cubic diamond (C), Ni_{C} defect, charge +2, no free-carrier scattering, 1e20 defects/cm³ by PBEsol (partly with r2SCAN force constants) + T-matrix and Boltzmann transport (remark: the same calculation in r2SCAN missed its lab check on dopants that give free carriers; from a small supercell, whose images affect the defect strongly) → average inverse relaxation time for phonon-defect scattering at 4 THz 1.9 ns⁻¹, average inverse relaxation time for phonon-defect scattering at 6 THz 74 ns⁻¹, average inverse relaxation time for phonon-defect scattering at 8 THz 240 ns⁻¹, average inverse relaxation time for phonon-defect scattering at 12 THz 47 ns⁻¹, average inverse relaxation time for phonon-defect scattering at 16 THz 100 ns⁻¹, average inverse relaxation time for phonon-defect scattering at 24 THz 110 ns⁻¹
zincblende BP [#216], H_{P} defect, charge +2, H relaxed off the site, no free-carrier scattering, 1e20 defects/cm³ by r2SCAN + T-matrix and Boltzmann transport (remark: this method missed its lab check on dopants that give free carriers) → average inverse relaxation time for phonon-defect scattering at 1.5 THz 0.38 ns⁻¹, average inverse relaxation time for phonon-defect scattering at 2 THz 1.2 ns⁻¹, average inverse relaxation time for phonon-defect scattering at 3 THz 6.3 ns⁻¹, average inverse relaxation time for phonon-defect scattering at 4 THz 21 ns⁻¹, average inverse relaxation time for phonon-defect scattering at 6 THz 140 ns⁻¹, average inverse relaxation time for phonon-defect scattering at 8 THz 200 ns⁻¹
monoclinic ZrO2 [P21/c], As on O's site, threefold O site, charge +5, As relaxed off the site, like an interstitial beside a vacancy, no free-carrier scattering, 1e20 defects/cm³ by r2SCAN + T-matrix and Boltzmann transport (remark: this method missed its lab check on dopants that give free carriers; the defect's scattering is probably a little low; the host's anharmonic force constants fit less well than usual) → average inverse relaxation time for phonon-defect scattering at 1.5 THz 24 ns⁻¹, average inverse relaxation time for phonon-defect scattering at 2 THz 180 ns⁻¹, average inverse relaxation time for phonon-defect scattering at 3 THz 190 ns⁻¹, average inverse relaxation time for phonon-defect scattering at 4 THz 230 ns⁻¹, average inverse relaxation time for phonon-defect scattering at 6 THz 290 ns⁻¹, average inverse relaxation time for phonon-defect scattering at 8 THz 290 ns⁻¹
wurtzite ZnO, Sb_{Zn} defect, charge +2, 1 unpaired electron, no free-carrier scattering, 1e20 defects/cm³ by HSE06 (partly with r2SCAN force constants) + T-matrix and Boltzmann transport (remark: the same calculation in r2SCAN missed its lab check on dopants that give free carriers; the defect's scattering is probably a little low; leaves out scattering by the defect's spin or reorientation; the longest shear waves are probably too slow) → average inverse relaxation time for phonon-defect scattering at 0.5 THz 2.3 ns⁻¹, average inverse relaxation time for phonon-defect scattering at 1 THz 71 ns⁻¹